tetragonal Sc$_{2}$CN in #123 was studied in WC (remark: doubtful: it includes the strain energy of another functional's geometry), where its excess enthalpy over a mechanical mixture of Fm-3m ScN and Fm-3m ScC equals 34.48 meV per atom.